When MgIn2S4 (magnesium indium sulfide) (Fd-3m) is calculated with r²SCAN, the bulk modulus is 73 GPa.
When CuHg3O4 (C2/c) is calculated with r2SCAN+U, the bulk modulus is 50 GPa.
We ran r2SCAN+rVV10 on MgCN2 (R-3m) and found that its bulk modulus is 109 GPa.
When Rb2TiMo3O12 (rubidium titanium molybdenum oxide) (C2) is calculated with r²SCAN, the bulk modulus is 17 GPa.
We ran r²SCAN on V3Mo3C5 (vanadium molybdenum carbide) (Cm) and found that its bulk modulus is 252 GPa.
When Cr2O3 (chromium oxide) (Pbca) is calculated with r2SCAN+U, the bulk modulus is 235 GPa. Measurements on Cr2O3 (eskolaite (corundum), R-3c) find a bulk modulus of 238 GPa (298 K, isothermal, K' fixed at 4).
We ran r²SCAN on Sc4N3 (scandium nitride) (R-3m) and found that its bulk modulus is 143 GPa.
When BC2N (R3m) is calculated with r²SCAN, the bulk modulus is 408 GPa. In the lab, BC2N (cubic) shows a bulk modulus of 282 GPa.
When Ta4WRu (Cmmm) is calculated with r²SCAN, the bulk modulus is 247 GPa.
When CuIn2AlO5 (copper indium aluminum oxide) (P-6m2) is calculated with r²SCAN, the bulk modulus is 176 GPa.
We ran r²SCAN on RbBa4Zr4N8F (P4/nmm) and found that its bulk modulus is 88 GPa.
When MgPdI4 (magnesium palladium iodide) (P-1) is calculated with DFT-LDA, the bulk modulus is 19 GPa.
When CuTcO4 (copper technetium oxide) (I-4) is calculated with r2SCAN+U, the bulk modulus is 3 GPa.
When CuGa3As2Se2 (P-4m2) is calculated with r²SCAN, the bulk modulus is 71 GPa.
We ran r2SCAN+U on Ca2CuNi2V3O12 (Iba2) and found that its bulk modulus is 107 GPa.
When TiNF (P4/nmm) is calculated with r2SCAN+rVV10, the bulk modulus is 77 GPa.